{"compound": "Cs₂ZrO₃", "space_group": "Cmcm, No. 63", "method": "r2SCAN, of the electrons alone, at long wavelengths", "birefringence Δn": 0.063, "refraction index": 1.839}
{"compound": "Ti2O3(C2O4)", "space_group": "C2/m", "method": "r2SCAN, of the electrons alone, at long wavelengths", "birefringence Δn": 0.262, "refraction index": 2.078}
{"compound": "SrBi₂Te₄", "space_group": "R3̄m, No. 166", "method": "r2SCAN, of the electrons alone, at long wavelengths", "birefringence Δn": 0.695, "refraction index": 3.699}
{"compound": "BiSeCl", "space_group": "C2/m, No. 12", "method": "r2SCAN, of the electrons alone", "birefringence Δn": 0.674, "refraction index": 2.562}
{"compound": "CsSrI₃", "space_group": "Cmcm, No. 63", "method": "r2SCAN, of the electrons alone", "birefringence Δn": 0.014, "refraction index": 1.798}
{"compound": "La₃AsO₄(AsO₄)(N₃)", "space_group": "P1, No. 1", "method": "r2SCAN, of the electrons alone, at long wavelengths", "birefringence Δn": 0.141, "refraction index": 1.960}
{"compound": "Ga3AsO6", "space_group": "P-3", "method": "r2SCAN, of the electrons alone, at long wavelengths", "birefringence Δn": 0.109, "refraction index": 1.948}
{"compound": "TlCuZrSe₃", "space_group": "Cmcm, No. 63", "method": "r2SCAN, of the electrons alone, at long wavelengths", "birefringence Δn": 0.581, "refraction index": 3.456}
{"compound": "Y(SeO₃)F", "space_group": "P2₁/m, No. 11", "method": "HSE06, of the electrons alone, at long wavelengths", "birefringence Δn": 0.206, "refraction index": 1.639}
{"compound": "Li₂AuAlAs₂", "space_group": "Ibam, No. 72", "method": "r2SCAN, of the electrons alone, at long wavelengths", "birefringence Δn": 1.249, "refraction index": 3.600}
{"compound": "TaO₂I", "space_group": "Cmcm, No. 63", "method": "r2SCAN, of the electrons alone, at long wavelengths", "birefringence Δn": 0.203, "refraction index": 2.483}
{"compound": "3R-ZrCl₂", "method": "r2SCAN, of the electrons alone, at long wavelengths", "birefringence Δn": 1.448, "refraction index": 2.974}